Simulation summary

- GaB4As3PSb (space group P1), -1% biaxial strain in the (100) plane: DFT (PBEsol) hole effective mass m$_h$* harmonically averaged over directions 0.226 m_0, strain energy per atom 2.771 meV/atom, mean biaxial stress (tension positive) -2.859 GPa
- Br1 Cs2 N3 (space group P4/mbm): SevenNet-0 (machine-learned potential) G$_{VRH}$ 6.20 GPa, polycrystalline Young's modulus (Hill) 15.68 GPa, elastic constant C$_{11}$ 20.65 GPa, elastic constant C$_{12}$ 8.27 GPa, elastic constant C$_{13}$ 5.30 GPa, elastic constant C$_{33}$ 20.78 GPa
- Hf1 O8 Si3 (space group P2/m): SCAN computed direct band gap 2.278 eV
- TiSiC2 (space group P63mc), +1.5% uniaxial strain along [11-20]: r2SCAN meta-GGA atomic volume 12 Å^3/atom
- HgAl2Po4 (space group I-4): r2SCAN meta-GGA CBM effective mass 0.06 m_0
- Hf2 S5 Se3 Sn2 (space group P3m1): HSE06+D3 cell parameter a 3.683 Å, lattice parameter c 24.69 Å, volumetric mass density 5.678 g cm⁻³, mean nearest-neighbor separation 2.580 Å
- Cu1 Ni1 Pd1 Pt1 (space group F-43m): TASK net spin moment 0.4 μB per atom
- As1 Bi2 P1 Sc4 (space group P2/m), -3% biaxial strain parallel to (010): DFT-LDA mean density of states in a window of roughly ±0.2 eV centred on E$_F$ 0.253 states/eV per atom